DFT results

formula  symmetry  system  theory  remark  result
Cu-Al compound Cu4Al  -  (110) slab, approximately 12 Å thick, {210} in cubic notation, with platinum replacing the outermost copper  HISS  -  work function 4.79 eV
Cd2ZnHgSe2Te2  No. 8  -  WC  doubtful: it includes the strain energy of another functional's geometry  E_form -0.30 eV atom⁻¹
CoPd3  P4/mmm  -  r²SCAN  -  V/N 14.1 Å³/atom
Ru-Rh-Co compound Ru3Rh2Co7  No. 156  -  r²SCAN  doubtful  Voigt–Reuss–Hill shear modulus 118.0 GPa; polycrystalline Young's modulus (Hill) 304.9 GPa; elastic stiffness c11 421.0 GPa; elastic stiffness c12 174.3 GPa; elastic stiffness c13 144.1 GPa; elastic stiffness c33 429.9 GPa
HfMo2O8  P-3m1  sheet, 2 layers  rev-vdW-DF2  -  calculated bandgap energy 3.30 eV
Ti-Ag-Al compound TiAgAl2  No. 119  (1 0 0) facet, slab thickness = 9.7 Å  PBEsol+SOC  -  calculated bandgap energy 0.00 eV
Ti-Ru compound Ti3Ru2  No. 123  (1 0 1) facet, slab thickness = 9.0 Å  r2SCAN+rVV10  -  DOS within ~0.2 eV of E_F 0.742 states/eV per atom
Ir-Co-Ag compound IrCo2Ag  No. 166  (11-20) facet, slab thickness = 6.6 Å  r²SCAN  -  DOS within ~0.2 eV of E_F 0.778 states/eV per atom; spin polarization ratio near the Fermi energy -38.09 %; largest local magnetic moment (spin contribution) 2.139 μ_B